{"formula": "SrCu2Zn", "sg": "R3m", "xc": "r2SCAN", "average volume per atom [Å^3/atom]": 20.7}
{"formula": "Rb3KMn2Cl9", "sg": "P-3m1, no. 164", "xc": "r2SCAN+U+rVV10", "heat of formation [eV atom⁻¹]": -1.88}